Simulation summary

1. amorphous In-Ga-Zn-O (In:Ga:Zn = 1:2:1), Ga atom (bonded to 5 O at 1.84 to 2.22 Å), defect-free, quenched sample 3: HSE06 on r2SCAN geometries (remark: such values missed their lab check; a learned potential made the glass) ⁷¹Ga NMR quadrupolar coupling parameter C_Q 18.5 MHz